Computed values

DLPNO-CCSD(T)/CBS//B3LYP-D4 plus ωB97M-V/SMD solvation gives the aqueous cleavage of the Si-Si bond of SiH3-SiH3 (a cluster model of silicon) by water (3 further explicit waters, in pure water, direct path with no adduct) (remark: this method missed its lab check; in ωB97M-V/SMD it lies below a neighboring minimum, so is no barrier from that side) a Gibbs energy ΔG at 25 °C of transition state 2 (2 hydrogen transfers) referenced to infinitely separated reactants of 118.9 kJ mol⁻¹. transition-state theory with Eckart tunneling on r²SCAN-D4//ωB97X-D3(BJ) predicts that the gas-phase abstraction Ni(EtCp)2 + OH → Ni(cyclo[C(CHCH3)CHCHCHCH])(EtCp) + H2O (remark: not checked against measurements; overstated, as the saddle lies below the reactants) has a log10(k_∞/cm³ molecule⁻¹ s⁻¹) at 100 °C of -9.3, a log10(k_∞/cm³ molecule⁻¹ s⁻¹) at 200 °C of -9.2, a log10(k_∞/cm³ molecule⁻¹ s⁻¹) at 300 °C of -9.2 and a log10(k_∞/cm³ molecule⁻¹ s⁻¹) at 400 °C of -9.2. LDA predicts that wurtzite-structure AlN with 8.33% of its cation sites occupied by In ((0001) film at 0% biaxial strain, one quasi-random Al44In4N48 cell, single domain) (remark: not checked against measurements) has a piezoelectric constant e33 of 1.55 C/m², a piezoelectric constant e31 of -0.65 C/m², a piezoelectric constant e15 of -0.38 C/m² and a piezoelectric stress constant e31,f of a clamped thin film of -1.13 C/m². rev-vdW-DF2 on r²SCAN+rVV10 geometries predicts that the reaction Si-O + HCl → Si-Cl + H-O of one molecule with one Si-O bond in Si27C18O45H54 model of organosilicate glass (SiCOH) with a methyl-to-silicon ratio of 2:3 (at one 1.62 Å bond picked as typical, with the attacked Si bonded to 4 O, and the leaving O to 2 Si at an angle of 145° to the bond) (remark: not checked against measurements; the glass is a bond-switching model) has an energy of the unreacted molecule adjacent to the bond vs. the isolated molecule and guest-free glass of -0.35 eV. r²SCAN+rVV10 gives the reaction O-TaCl4* + H2O → O-TaCl3(OH)* + HCl (co-reactant's ligand exchange; following O-H* + TaCl5 → O-TaCl4* + HCl; the grafted Ta is bonded to one O and one OH of the surface) on hydroxylated (101) surface of α-cristobalite SiO2, 4.9 OH nm⁻², all single silanols (1.63 nm² cell) a d(Ta–O) at the TS (bond formed) of 1.90 angstrom, a d(H–O) at the TS (bond formed) of 0.98 angstrom, a d(H–Cl) at the TS (bond formed) of 1.34 angstrom, a TS bond length of the shorter of the two O–H bonds that are cleaved of 1.59 angstrom, a TS bond length of the longer of the two O–H bonds that are cleaved of 1.68 angstrom and a TS bond length of the Ta–Cl bond that is cleaved of 3.73 angstrom. r²SCAN gives an O atom (bonded to 2 Ga and 1 Zn; 2.90 Å from the defect) at an O vacancy holding one H (charge -1; as H on metal; the missing O was bonded to 1 In, 1 Ga and 1 Zn; nearest metals Ga at 2.1 Å, Zn at 2.3 Å, Zn at 3.1 Å, In at 3.4 Å and Zn at 3.5 Å) in amorphous In-Ga-Zn-O (In:Ga:Zn = 1:3:6) (remark: such values missed their lab check; a learned potential made the glass; it may ionize in a larger cell; metals trap two of the electrons, and in HSE06 such forms are almost never as stable as charge +1) a NQCC C_Q for ¹⁷O of 4.46 MHz and an EFG asymmetry parameter η of 0.58. PBEsol ΔSCF on r²SCAN+rVV10 geometries predicts that an Al atom (in AlClHO; bonded to O and Cl, and to 3 O of the surface) of the adsorbed product of the step O-AlCl2* + H2O → O-AlCl(OH)* + HCl (earlier: AlCl3 monomer binds at O-H and loses Cl as HCl) on α-Al2O3 (0001) (hydroxylated, bridging OH: 15.3 nm⁻²) (coverage 0.73 per nm²) (remark: its lab check passed, but had no case like this; its calibration, in a metal, may not carry over; the product may have lower forms) has an Al 2p3/2 core-level binding energy (CLBE, from the surface's pre-adsorption vacuum level, aligned to one measured peak) of 78.00 eV. DD-r²SCAN predicts that a W atom occupying a Zr lattice site (W_Zr) in monoclinic zirconium dioxide (net spin 1 μB at charge +1 and 2 μB at charge 0) has a mass-weighted atomic displacement between the relaxed +1 and 0 charge states of 1.61 amu^½ Å and a largest single-atom relaxation between charge states +1 and 0 of 0.11 angstrom.